DFT results

At the harmonic transition-state theory on optB88-vdW//rev-vdW-DF2 level, the surface reaction CH₃CH(CH₃)OH_ads → CH₃CH(CH₂)OH_ads + H_ads on Ru(0001) with 2.0 × 10¹⁴ cm⁻² of preadsorbed CH₂CHCHCH₂ (1.02 nm² of surface per periodic cell) (remark: the same calculation in rev-vdW-DF2 missed its lab check on clean surfaces' barriers; may be too fast, as any rise to the separated fragments isn't counted) shows a log10(k_f/s⁻¹) at 200 °C of 4.3, a log10(k_f/s⁻¹) at 300 °C of 5.7 and a log10(k_f/s⁻¹) at 400 °C of 6.7. At the harmonic transition-state theory on rev-vdW-DF2 level, the elementary step SiF₂CH₃* → CH₃* + SiF₂* over (Ni,Si)-terminated NiSi(010) indexed with b < a < c (remark: this method missed its lab check on barriers) shows a log10(k_f/s⁻¹) at 200 °C of 3.2, a log10(k_f/s⁻¹) at 300 °C of 4.7, a log10(k_f/s⁻¹) at 400 °C of 5.8 and a base-10 logarithm of the per-site reverse rate constant in s⁻¹ at 300 °C and unit coverages of 2.0.